{"compound": "Cs2Rb2Br3I", "space_group": "Cmmm", "method": "PET-OMAD-S (machine-learned potential)", "average volume per atom [Å³/atom]": 46}
{"compound": "tetragonal HfZnCu2Se4", "space_group": "No. 121", "method": "DFT (PBEsol)", "average volume per atom [Å³/atom]": 22}
{"compound": "ZrTa2Hf3", "space_group": "P4/mmm", "method": "SevenNet-0 (machine-learned potential)", "average volume per atom [Å³/atom]": 21}
{"compound": "BaScCuTe3", "space_group": "Cmcm", "method": "r2SCAN-L", "remark": "doubtful: it includes the strain energy of another functional's geometry", "E_form [eV atom⁻¹]": -1.3}